Calculated properties

PBEsol on HSE06 geometries gives a pair made of a C-on-Si antisite defect and Ti on the Si site (C<sub>Si</sub>–Ti<sub>Si</sub>) in 4H-SiC (4H polytype, charge -1, spin 1/2, on the quasi-cubic site of Si and the quasi-cubic site of Si, about C1 symmetry, nucleus: Si with 4 C at 1.83 to 1.90 Å, 3.16 Å from the atom with the most spin) (remark: the isotropic part lacks core polarization) a ²⁹Si a<sub>iso</sub> of -44.8 MHz and an axial spin-dipolar term b of the ²⁹Si A-tensor (A∥ = a<sub>iso</sub> + 2b) of -2.10 MHz.
DD-PBE0 on HSE06 geometries gives a pair made of a substitutional Bi atom and a substitutional Se atom (Bi<sub>Si</sub>–Se<sub>Si</sub>) in diamond cubic Si (charge 0, spin 1/2, about C3v symmetry, nucleus: Si with 4 Si at 2.36 to 2.37 Å, 5.81 Å from the atom with the most spin, mean of 6 alike) (remark: probably depends on the cell's size; the isotropic part lacks core polarization) a ²⁹Si a<sub>iso</sub> of -19.7 MHz and an axial spin-dipolar term b of the ²⁹Si A-tensor (A∥ = a<sub>iso</sub> + 2b) of -0.43 MHz.